crystal  space group  method  EFG Vzz (Hg) [×10²¹ V/m²]  EFG asymmetry (Hg)  Hg quadrupolar coupling magnitude [MHz]  highest Hg NQR frequency [MHz]
KAgHgCl4  P21/m, no. 11  r2SCAN+rVV10  -24.1  0.68  226  121